First-principles data

NbW3Se5Te3 in P3m1 was studied in HSEsol, where its density of electronic states g(E) within roughly 0.4 eV on either side of the Fermi level equals 0.210 states/eV per atom.

IrPd2Te6(10-10) surface in P-31m (6.2 Å film) was studied in LDA, where its WF equals 5.28 eV.